{"compound": "uncovered (111) face of rhodium", "system": "surface Rh atom (bonded to 9 Rh, and to 2 C of the adsorbate; 0.1 Å above the adsorbate-free surface's top heavy atom) beside intact adsorbed HfCp(NMe2)3, adsorbed at an areal density of 1.01/nm²", "method": "r2SCAN+rVV10", "remark": "partly dissociated, with a bond stretched by over 18%", "shortest Rh–Rh bond length [Å]": 2.62, "maximum Rh–Rh bond length [Å]": 2.84, "shortest Rh–C bond length to the adsorbate [Å]": 2.12, "maximum bond length r_max(Rh–C_ads) [Å]": 2.20}